DFT results

Calculations on the (100) surface plane of half-Heusler ZrPdPb (F-43m, cubic) with r2SCAN+rVV10 yield a work function of 3.74 eV.

Calculations on LaTh3N5 (P3m1, trigonal) with HSE06 yield a calculated least direct gap of 2.12 eV.

With r2SCAN, we obtain for Ni4As5 (P-6m2, hexagonal) a density of 7.34 g/cm³, a cohesive energy of 3.90 eV/atom and a states at Fermi level of 0.48 per eV per atom.

With r2SCAN, we obtain for Cu4CdIn (F-43m) a density of 9.21 g/cm³, an energy above competing phases of 0 meV/atom, a cohesive energy of 3.20 eV/atom and a states at Fermi level of 0.39 per eV per atom.

Calculations on C49 hafnium disilicide with r2SCAN yield a mean surface energy of the equilibrium shape of 1.58 J/m², a share of the equilibrium shape on its main form of face of 29 %, a flatness of the equilibrium shape of 1.19, an elongation of the equilibrium shape of 1.01, a sphericity of the equilibrium shape of 0.95 and a formation energy of a 5 nm particle of -0.359 eV per atom.

Calculations on Be4P6N12Te (I-43m) with HSE06 yield a calculated least direct gap of 5.02 eV and a calculated band gap with spin-orbit coupling of 4.76 eV.

Calculations on NiPtGa (C2/m, monoclinic) with r2SCAN yield a calculated band gap of 0.00 eV.

Calculations on LaTiGe (I4/mmm, tetragonal) with r2SCAN+rVV10 yield a density of 6.07 g/cm³, an energy above competing phases of 8 meV/atom, a cohesive energy of 5.14 eV/atom and a states at Fermi level of 0.50 per eV per atom.

Calculations on LaRh3Si2 (Imma) with r2SCAN+rVV10 yield a magnetic moment of 0.00 μB per atom.

With LDA, we obtain for Pt2PbSn2 (P63/mmc, hexagonal) a formation energy of -0.42 eV per atom.

With r2SCAN+rVV10, we obtain for WTc6Pt (Fm-3m) a volume of 14.4 Å³ per atom.

With VASP (PBEsol with hybrid band edges), we obtain for Be/O co-doped BP (Be: 10^19.05 cm⁻³, O: 10^16 cm⁻³, growth temperature: 1100 °C, anion share: 1) a log10 of the holes per cm³ of 18.82, a log10 of the compensating charge per cm³ of 17.06 and a supersaturation of 1.43 eV.

With r2SCAN, we obtain for NiRh2Sb3Te3 (Pmn21, orthorhombic) a formation energy of -0.42 eV per atom.

With our DFT code (r2SCAN, Freysoldt), we obtain for Al17Ga29B2N48:C at a strain of −0.85% a (+/−) depth of 0.0135 eV and a correlation energy U of 0.0602 eV.

Calculations on the Ru(0001)-supported Cu3Ga overlayer (applied strain −1%, 300 °C, 10000 Pa) with RPBE (remark: counted from water less hydrogen) yield an energy of adsorbed O of 0.86 eV.

Calculations on LiTmS2 (R-3m, rhombohedral) with r2SCAN (remark: 4f levels left out) yield a calculated least direct gap of 3.56 eV.